Calculated properties

Formula	Case	Functional	Remark	Result
amorphous InGaZnO4 (cooled at 270 K/ps)	O atom (bonded to 3 In and 1 Ga; to 2 In and 1 Ga without the defect; 3.63 Å from the defect) at an O vacancy holding one H (charge -1; as H on metal; the missing O was bonded to 2 In and 1 Ga; nearest metals Zn at 1.5 Å, In at 1.9 Å, Zn at 2.1 Å, Zn at 2.6 Å and Ga at 3.0 Å)	LAK on r²SCAN geometries	such values missed their lab check; a learned potential made the glass; metals trap two of the electrons, and in HSE06 such forms are almost never as stable as charge +1; includes a lasting rearrangement of the glass	quadrupole coupling C_Q of ¹⁷O 4.03 MHz
α-cristobalite SiO2(101) with 4.9 single silanols per nm²	Mo atom (in C12H31MoN4; bonded to 4 N, and to O of the surface) of the adsorbed product of the step O-H* + Mo(NtBu)2(NMe2)2 → O-Mo(NtBu)(NHtBu)(NMe2)2*, coverage 0.61 per nm²	r²SCAN on r²SCAN+rVV10 geometries	the product may have lower forms	Bader charge of Mo (ground state) 2.37 e; Bader charge of Mo (with the core hole, counting its charge) 2.00 e; adsorbate's gain of Bader electrons with the core hole (which overstates the charge transfer) 0.18